Calculated properties

Q: What does r2SCAN give for trigonal F6 Mg1 Zn2 (#162) (under 4 GPa)?
A: The volume change is -3.487 %.

Task: estimate the r2SCAN result for Fe7Pd (Im-3m) (remark: without LO-TO splitting).
Answer: highest phonon wavenumber at q = 0 (without LO–TO splitting) 307 cm^-1

Task: estimate the PBEsol result for Ti4S7Te (R3m).
Answer: crystal density 3.863 g cm⁻³, mean nearest-neighbor separation 2.413 angstrom, cell parameter a 6.987 angstrom, lattice parameter c 16.58 angstrom and average distance from the Ti site to its first coordination shell 2.405 angstrom

Task: estimate the PBEsol result for orthorhombic Ac1 Br2 I1 (#63) (uniaxial [010] strain of +3%) (remark: without LO-TO splitting).
Answer: highest phonon wavenumber at q = 0 (without LO–TO splitting) 145 cm^-1